Computed values

CH3CH2OH adsorbed on Mo(110) precovered with 1.1 PhMe per nm² (1.75 nm² cell) was studied in rev-vdW-DF2 (remark: this method missed its lab check on clean surfaces), where its E_ads (negative if bound) equals -0.83 eV.

Rh(acac)(CO)2 adsorbed on Rh(211) precovered with 7.3 CO per nm² (1.78 nm² cell, acac: acetylacetonate) was studied in RPBE//rev-vdW-DF2 (remark: the same calculation in rev-vdW-DF2 missed its lab check on clean surfaces), where its E_ads (negative if bound) equals 1.51 eV.